Calculated properties

Li$_2$PtF (lithium platinum fluoride) (space group R-3m, No. 166) by r2SCAN meta-GGA => ρ$_{calc}$ 8.72 g/cc, decomposition energy ΔE$_d$ (compound minus competing phases) 47 meV/atom, electronic density of states at the Fermi level N(E$_F$) 0.14 per eV per atom
ordered In$_{0.5}$Ga$_{0.5}$Te (space group R3m, No. 160) by HSE06+D3 => magnetic moment per atom 0.00 Bohr magnetons per atom